At the r2SCAN level, a Ga atom (bonded to 4 O; 3.43 Å from the defect) (the lower in coupling of 2 such) at interstitial H (charge -1; as a hydroxyl; nearest metals Ga at 2.3 Å, Zn at 2.6 Å, Zn at 2.7 Å, Ga at 2.7 Å and Ga at 3.4 Å) in amorphous Ga-Zn oxide (Ga:Zn = 1:5) (remark: such values missed their lab check; a learned potential made the glass; metals trap two of the electrons, and in HSE06 such forms are almost never as stable as charge +1; the sign means little, as η is near 1) shows a ⁷¹Ga NMR quadrupolar coupling parameter C_Q of 11.2 MHz and a quadrupolar asymmetry of 1. At the r²SCAN+rVV10 level, the band of the Si-O stretch of OH bonded to Si (mixed with the bend of OH bonded to Si; motion of the slab's own bonds; 9 modes per cell) at the reacting site after the step O-H* + HfCl4 → O-HfCl3* + HCl on 4H-SiC(0001), with one OH on each top Si atom (1.0 nm² cell) (remark: an idealized termination; the product may have lower forms) shows an average length of the bonds undergoing the stretching vibration of 1.645 Å, a longitudinal Cartesian force constant between the bonded atoms of 24.6 eV/Å² and a portion of the band attributable to the stated motion of 70 %. According to HSE06 ΔSCF on r²SCAN+rVV10 geometries, an I atom (in H2ISi; bonded to Si, and to In of the surface) of reacted SiH2I2 (split into H2ISi (on In and P) and I (on In)) on bare InP (110) substrate (0.68 nm⁻² coverage) (remark: its lab check passed, but had no case like this; other products may be lower) has a binding energy E_b of the iodine 3d5/2 level with respect to the vacuum level of the surface without adsorbates (calibrated to one measured line) of 625.46 eV. According to G0W0@ωB97X-D3(BJ)//ωB97X-D3(BJ), gaseous NbF5(py) (name: pentafluoro(pyridine)niobium) (remark: not checked against measurements) has a binding energy of occupied level 7, counted from the highest, with levels of like energy grouped of 14.5 eV, a binding energy of occupied level 8, counted from the highest, with levels of like energy grouped of 14.8 eV, a binding energy of occupied level 9, counted from the highest, with levels of like energy grouped of 15.1 eV, a binding energy of occupied level 10, counted from the highest, with levels of like energy grouped of 15.5 eV, a binding energy of occupied level 11, counted from the highest, with levels of like energy grouped of 15.9 eV and a binding energy of occupied level 12, counted from the highest, with levels of like energy grouped of 16.0 eV. According to RPBE//r²SCAN+rVV10, Ge(110):H, one H on each top Ge atom, after substituting Cl for 8.8 H per nm² (surface area of 1.36 nm² per cell) (remark: r2SCAN+rVV10 missed its lab check on level shifts) has a vacuum level offset between the modified and unmodified surfaces (modified minus unmodified), referenced to the bulk-like region of the slab of 1.73 eV. According to HSE06 on r²SCAN geometries, an O atom (bonded to 3 Ga; 3.71 Å from the defect) at an O vacancy holding two H (charge +2; as one H on metal and a hydroxyl; the missing O was bonded to 3 Ga; nearest metals Ga at 1.9 Å, Ga at 2.3 Å, Ga at 2.5 Å, Ga at 2.7 Å and Ga at 2.9 Å) in amorphous form of Ga2O3 (remark: such values missed their lab check; a learned potential made the glass; the sign means little, as η is near 1) has a ¹⁷O C_Q of 4.71 MHz. According to r2SCAN, a Zn atom (bonded to 4 O; to 3 O without the defect; 4.00 Å from the defect) at an O vacancy (charge +2; the missing O was bonded to 2 In and 2 Zn; nearest metals In at 2.4 Å, Zn at 2.5 Å, Zn at 2.7 Å, In at 2.8 Å and Zn at 2.9 Å) in amorphous indium zinc oxide with an atomic In:Zn ratio of 1:2 (remark: not checked against measurements; a learned potential made the glass; includes a lasting rearrangement of the glass; without the cell's charged background, about 0.2 eV higher per unit of positive charge; with the core hole its sign may differ) has an initial-state Zn 1s core-level shift (CLS) from the mean Zn binding energy in the defect-free film of 0.13 eV and an initial-state zinc 1s core-electron binding energy minus that of the same atom without the defect of -0.31 eV. At the r²SCAN ΔSCF on r²SCAN+rVV10 geometries level, a C atom (bonded to 3 H and C) of intact adsorbed EtCOOH on surface-fluorinated (-111)-oriented monoclinic HfO2 (fluorine areal density 18.3 nm⁻²) (0.76 nm⁻² coverage) (remark: its lab check passed, but had no case like this; the surface is metastable, as it has a lower form; a bond of the surface opens) shows a binding energy E_b of the carbon 1s level with respect to the vacuum level of the surface without adsorbates (calibrated to one measured line) of 290.99 eV.